Simulation summary

compound & space group & case & method & remark & result \\
\hline
bare TiN (100) substrate & - & surface N atom (bonded to 5 Ti, and to Si of the adsorbate; level with the adsorbate-free surface's top heavy atom) beside intact adsorbed trisilylamine, coverage = 0.86/nm2 & RPBE ΔSCF on r²SCAN+rVV10 geometries & its lab check passed, but had no case like this; at best metastable, as a reacted form is lower & core-level N 1s binding energy (from the Fermi level, calibrated to one measured line) 397.45 eV; core-level N 1s binding-energy shift (relative to the substrate's own line) 0.24 eV \\
H at an interstitial site in amorphous In-Ga oxide (In:Ga = 1:5 at. ratio) & - & mean over samples & HSE06 & a learned potential made the glass; the activation energy is too high, to judge by measurements & long-range migration barrier from the deepest site (charge +1) 1.47 eV \\
IGZO (InGaZnO$_4$) & #10 & oxygen vacancy neighboring antisite gallium on the zinc sublattice (VO–GaZn), cation-ordered structure, O site coordinated by 2 Ga + 2 Zn, average distance 1.99 Å, total magnetic moment 1 μB for q = +2 and 0 μB for q = +1, metastable configuration for q = +2 & HISS & one charge is never the lowest (negative U); the pair isn't bound at some charges; such values missed their lab check & vertical emission energy if radiative (electron capture at charge +2) 0.43 eV; vertical photoionization energy (electron release from charge +1) 3.18 eV; vertical emission energy if radiative (hole capture at charge +1) 0.86 eV; vertical photoionization energy (hole release from charge +2) 3.61 eV \\
dissociative electron attachment to gas-phase MoOBr yielding MoBr⁻ + O & - & - & r²SCAN-D4//ωB97X-D3(BJ) & not checked against measurements & thermochemical threshold energy at 0 K 4.94 eV \\
adsorbate-free Ir(111) & - & N atom (in FN; bonded to F, and to Ir of the surface) of reacted NF3 (split into FN (on Ir) and 2 × F (on Ir)), coverage = 0.98/nm2 & r²SCAN ΔSCF on r²SCAN+rVV10 geometries & its lab check passed, but had no case like this; other products may be lower & core-level N 1s binding energy (from the Fermi level, calibrated to one measured line) 398.16 eV \\
Mo(110)/P21/c-HfO$_2$(001)/Mo(110) heterostructure in short circuit & - & 8 cation planes thick, clamped to the polar phase's lattice, twofold axis a along the polar phase's long axis, bcc Mo strained to fit the film, abrupt single-domain model, at the wider of its two interfaces & r²SCAN+rVV10 & not checked against measurements & distance from the film's outermost cations to the electrode's first plane 2.77 Å; buckling of the electrode's first plane 0.30 Å; Bader charge of the nearer half of the electrode 1.43 e/nm²; mean Bader charge of the film's outermost O -1.27 e; greatest height of the film's O beyond its outermost cations 1.25 Å \\
F-terminated amorphous SiO$_2$ (4.1 F nm⁻²) & - & reaction F* + aniline → NHPh* + HF, A = 1.45 nm², P = 10 Pa & transition-state theory on rev-vdW-DF2//r²SCAN+rVV10 & this method missed its lab check on sticking probabilities; one patch of a glass that a learned potential made; the slab has a lower form & log10 of the net rate per site in s⁻¹, ignoring competing reactions (150 °C) -9.9; log10 of the net rate per site in s⁻¹, ignoring competing reactions (250 °C) -8.3; log10 of the net rate per site in s⁻¹, ignoring competing reactions (350 °C) -7.1; log10 of the net rate per site in s⁻¹, ignoring competing reactions (450 °C) -6.2 \\
CH$_2$N adsorbed on the Ru(0001) surface & - & - & RPBE//rev-vdW-DF2 & the same calculation in rev-vdW-DF2 missed its lab check & formation energy (against CH4(g), NH3(g) and H2(g)) 1.29 eV \\